4H-SiC in P63mc, Zn on Si's site, 4H polytype, hexagonal (h) Si site, charge -1, 1 unpaired electron, no free-carrier scattering, 1e20 defects/cm³ by HSE06 (partly with r2SCAN force constants) + T-matrix and Boltzmann transport (remark: the same calculation in r2SCAN missed its lab check on dopants that give free carriers; the defect's scattering is probably a little low; leaves out scattering by the defect's spin or reorientation; rough, as its electronic state depends on the k-points) -> in-plane (⊥ c) lattice thermal conductivity at 300 K 192 W/(m K), c-axis lattice thermal conductivity κL at 300 K 175 W/(m K)